Simulation summary

RuSi (space group Pm-3m), Zn impurity, rich limits from the elemental reference phases or the onset of spontaneous vacancy formation, neglecting secondary compound phases by RPBE on r2SCAN geometries (remark: the same calculation in r2SCAN missed its lab check; this route is in doubt) => equilibrium activation energy of diffusion by Ru vacancies, from its most stable site (Ru-rich) 6.89 eV, equilibrium activation energy of diffusion by Ru vacancies, from its most stable site (Si-rich) 5.48 eV
AlRu (space group Pm-3m), La impurity, rich limits from the elemental reference phases or the onset of spontaneous vacancy formation, neglecting secondary compound phases by optB86b-vdW on r2SCAN geometries (remark: the same calculation in r2SCAN missed its lab check; this route is in doubt) => equilibrium activation energy of diffusion by Ru vacancies, from its most stable site (Ru-rich) 4.89 eV, equilibrium activation energy of diffusion by Al vacancies, from its most stable site (Ru-rich) 5.04 eV, equilibrium activation energy of diffusion by Ru vacancies, from its most stable site (Al-rich) 2.30 eV, equilibrium activation energy of diffusion by Al vacancies, from its most stable site (Al-rich) 7.48 eV
TiRu (space group Pm-3m), K impurity, rich limits from the elemental reference phases or the onset of spontaneous vacancy formation, neglecting secondary compound phases by RPBE on r2SCAN geometries (remark: the same calculation in r2SCAN missed its lab check) => equilibrium activation energy of diffusion by Ru vacancies, from its most stable site (Ru-rich) 8.16 eV, equilibrium activation energy of diffusion by Ru vacancies, from its most stable site (Ti-rich) 4.34 eV